amorphous Si3N4 with 4.3 NH2 and 4.3 NH per nm², (1-ethyl-1,4-cyclohexadiene)(ethylbenzene)ruthenium adsorbed on a full inhibitor layer of acetic acid (bound by AcOH + NH2* → C2H3O2* + NH3; 4.3 per nm²), less one molecule per cell,, 1.16 nm² cell | transition-state theory on optB88-vdW//r2SCAN+rVV10 (remark: not checked against measurements; crowded by its periodic images; one patch of a glass that a learned potential made; the slab has a lower form; with estimated vibrations) | E$_a$(molecular desorption, 250 °C) in the Arrhenius rate law 1.18 eV | lg(k$_{des}$/s⁻¹), molecular desorption, T = 150 °C 5.0 | lg(k$_{des}$/s⁻¹), molecular desorption, T = 250 °C 7.7 | lg(k$_{des}$/s⁻¹), molecular desorption, T = 350 °C 9.5
hydroxylated monoclinic ZrO2(-111), with 4.5 bridging OH per nm², butanethiol adsorbed, 1.33 nm² cell | transition-state theory on optB88-vdW//r2SCAN+rVV10 (remark: not checked against measurements; includes a rearrangement of the surface) | E$_a$(molecular desorption, 250 °C) in the Arrhenius rate law 1.09 eV | lg(k$_{des}$/s⁻¹), molecular desorption, T = 150 °C 4.8 | lg(k$_{des}$/s⁻¹), molecular desorption, T = 250 °C 7.3 | lg(k$_{des}$/s⁻¹), molecular desorption, T = 350 °C 9.0 | lg(k$_{des}$/s⁻¹), molecular desorption, T = 450 °C 10.1
a-SiO$_2$ with a surface OH coverage of 4.1 per nm², Hf(NO3)4 adsorbed on a full inhibitor layer of (dimethylamino)trimethylsilane (bound by SiMe3(NMe2) + H* → SiC3H9* + C2H7N; 2.8 per nm²), slab cell with a surface area of 1.45 nm² | transition-state theory on r2SCAN+rVV10 (remark: not checked against measurements; one patch of a glass that a learned potential made; the slab has a lower form; with estimated vibrations) | E$_a$(molecular desorption, 250 °C) in the Arrhenius rate law 0.61 eV | log10 of the attempt frequency for molecular desorption in s⁻¹ at 250 °C 17.7 | lg(k$_{des}$/s⁻¹), molecular desorption, T = 150 °C 10.3 | lg(k$_{des}$/s⁻¹), molecular desorption, T = 250 °C 11.8 | lg(k$_{des}$/s⁻¹), molecular desorption, T = 350 °C 12.7
clean (110) facet of W, (cyclopentadienyl)trimethoxohafnium adsorbed on a full inhibitor layer of acetylacetone (enol) (bound by Hacac → C5H7O2* + ½ H2; 2.7 per nm²), slab cell with a surface area of 1.48 nm² | transition-state theory on optB88-vdW//r2SCAN+rVV10 (remark: not checked against measurements; with estimated vibrations) | E$_a$(molecular desorption, 250 °C) in the Arrhenius rate law 0.67 eV | lg(k$_{des}$/s⁻¹), molecular desorption, T = 150 °C 10.3 | lg(k$_{des}$/s⁻¹), molecular desorption, T = 250 °C 11.9 | lg(k$_{des}$/s⁻¹), molecular desorption, T = 350 °C 12.9
clean TiN(100) surface, tricarbonyl(1,3-cyclohexadiene)ruthenium adsorbed on a full inhibitor layer of bis(dimethylamino)dimethylsilane (bound by SiMe2(NMe2)2 → SiC4H12N* + C2H6N*; 1.1 per nm²), slab cell with a surface area of 1.78 nm² | transition-state theory on optB88-vdW//r2SCAN+rVV10 (remark: not checked against measurements; with estimated vibrations) | E$_a$(molecular desorption, 250 °C) in the Arrhenius rate law 0.84 eV | lg(k$_{des}$/s⁻¹), molecular desorption, T = 150 °C 9.8 | lg(k$_{des}$/s⁻¹), molecular desorption, T = 250 °C 11.7 | lg(k$_{des}$/s⁻¹), molecular desorption, T = 350 °C 13.0
Cu$_2$O(100) with 5.6 bridging OH per 100 Å² (model for the native oxide on copper), HfCl4 adsorbed on a full inhibitor layer of aniline (bound by aniline + OH* → C6H6N* + H2O; 4.2 per nm²), less one molecule per cell,, slab cell with a surface area of 1.43 nm² | transition-state theory on r2SCAN+rVV10 (remark: not checked against measurements; with estimated vibrations) | E$_a$(molecular desorption, 250 °C) in the Arrhenius rate law 1.39 eV | log10 of the attempt frequency for molecular desorption in s⁻¹ at 250 °C 17.2 | lg(k$_{des}$/s⁻¹), molecular desorption, T = 150 °C 0.7 | lg(k$_{des}$/s⁻¹), molecular desorption, T = 250 °C 3.9 | lg(k$_{des}$/s⁻¹), molecular desorption, T = 350 °C 6.0
a-HfO$_2$ with a surface OH coverage of 6.7 per nm², MoO2Cl2 adsorbed on a full inhibitor layer of (dimethylamino)trimethylsilane (bound by SiMe3(NMe2) + H* → SiC3H9* + C2H7N; 2.5 per nm²), less one molecule per cell,, slab cell with a surface area of 1.19 nm² | transition-state theory on HSE06-D3(BJ)//r2SCAN+rVV10 (remark: not checked against measurements; one patch of a glass that a learned potential made; with estimated vibrations) | E$_a$(molecular desorption, 400 °C) in the Arrhenius rate law 1.72 eV | lg(k$_{des}$/s⁻¹), molecular desorption, T = 250 °C 2.1 | lg(k$_{des}$/s⁻¹), molecular desorption, T = 400 °C 5.8 | lg(k$_{des}$/s⁻¹), molecular desorption, T = 550 °C 8.1
bare Mo(110), trimethylindium adsorbed on a full inhibitor layer of aniline (bound by aniline → C6H6N* + ½ H2; 2.6 per nm²), less one molecule per cell,, 1.54 nm² cell | transition-state theory on r2SCAN+rVV10 (remark: not checked against measurements; with estimated vibrations) | E$_a$(molecular desorption, 250 °C) in the Arrhenius rate law 2.18 eV | log10 of the attempt frequency for molecular desorption in s⁻¹ at 250 °C 18.7 | lg(k$_{des}$/s⁻¹), molecular desorption, T = 150 °C -7.2 | lg(k$_{des}$/s⁻¹), molecular desorption, T = 250 °C -2.3 | lg(k$_{des}$/s⁻¹), molecular desorption, T = 350 °C 1.1